DFT results

Task: estimate the ωB97M-V/SMD//B3LYP-D4 result for the third transition state in the aqueous cleavage of the Si-N bond of Si(NHSiH3)2(NH2)-NH2 (a cluster model of silicon nitride) by water (helped by NH3) (3 further explicit waters, etchant at 1 mol/L, associative path; at this point: Si-N breaks).
Answer: bond order (Wiberg) of the Si–N linkage to the departing fragment 0.19, intrinsic atomic orbital (IAO) charge on the Si center 1.74 e and IAO charge on the leaving N -0.81 e

Task: estimate the ωB97M-V/SMD//B3LYP-D4 result for the second transition state in the aqueous cleavage of the Si-N bond of SiF3-N(SiH3)2 (a cluster model of silicon nitride) by OH⁻ (1 further explicit water, etchant at 1 mol/L, associative path; at this point: Si-N breaks and 2 H transfers).
Answer: bond order (Wiberg) of the Si–N linkage to the departing fragment 0.43, intrinsic atomic orbital (IAO) charge on the Si center 1.98 e and IAO charge on the leaving N -1.17 e

Task: estimate the ωB97M-V/SMD//B3LYP-D4 result for the fourth intermediate in the aqueous cleavage of the Si-N bond of Si(NH2)2(OH)-NHSiH3 (a cluster model of silicon nitride) by acid hydrolysis with H3O⁺ (6 further explicit waters, etchant at 1 mol/L, associative path; at this point: adduct).
Answer: bond order (Wiberg) of the Si–N linkage to the departing fragment 0.76, intrinsic atomic orbital (IAO) charge on the Si center 1.77 e and IAO charge on the leaving N -1.19 e

Task: estimate the ωB97M-V/SMD//B3LYP-D4 result for Si(SiH$_3$)$_3$-NHSiH$_3$ (solvent: water) (initial state, bond at the dash not yet attacked).
Answer: bond order (Wiberg) of the Si–N linkage to the departing fragment 0.82, intrinsic atomic orbital (IAO) charge on the Si center 0.42 e, IAO charge on the leaving N -1.16 e, energy of the highest occupied molecular orbital -8.790 eV and LUMO energy (may be a diffuse state) 0.885 eV

Task: estimate the ωB97M-V/SMD//B3LYP-D4 result for the second transition state in the aqueous cleavage of the Si-N bond of Si(NH2)2(OH)-N(SiH3)2 (a cluster model of silicon nitride) by HF with H3PO4 (3 further explicit waters, etchant at 1 mol/L, its parts already together, associative path; at this point: 2 H transfers).
Answer: bond order (Wiberg) of the Si–N linkage to the departing fragment 0.73, intrinsic atomic orbital (IAO) charge on the Si center 1.77 e and IAO charge on the leaving N -1.33 e

Task: estimate the ωB97M-V/SMD//B3LYP-D4 result for the first intermediate in the aqueous cleavage of the Si-N bond of Si(NH2)2-NH in the ring Si(NH2)2NH(SiH2NH)3 (a cluster model of silicon nitride) by water (helped by H3PO4) (3 further explicit waters, etchant at 1 mol/L, associative path; at this point: adduct).
Answer: bond order (Wiberg) of the Si–N linkage to the departing fragment 0.64, intrinsic atomic orbital (IAO) charge on the Si center 1.71 e, IAO charge on the leaving N -1.15 e and Wiberg bond index of the newly formed Si–O bond 0.47

Q: What does ωB97M-V/SMD//B3LYP-D4 give for TS4 for the aqueous cleavage of the Si-N bond in the SiF$_3$-NHSiH$_3$ cluster model of silicon nitride by H$_3$PO$_4$ (6 further explicit waters, etchant at 1 mol/L, associative path; at this point: H transfer)?
A: The bond order (Wiberg) of the Si–N linkage to the departing fragment is 0.43, the intrinsic atomic orbital (IAO) charge on the Si center is 1.93 e and the IAO charge on the leaving N is -0.93 e.

Q: What does ωB97M-V/SMD//B3LYP-D4 give for the first transition state for Si–N bond cleavage in SiF$_3$-NHBH$_2$ (SiBN cluster model) by HF in water (3 further explicit waters, etchant at 1 mol/L, associative path; at this point: Si-F forms and 2 H transfers)?
A: The bond order (Wiberg) of the Si–N linkage to the departing fragment is 0.76, the intrinsic atomic orbital (IAO) charge on the Si center is 2.07 e, the IAO charge on the leaving N is -0.99 e and the Wiberg bond index of the forming Si–F bond is 0.12.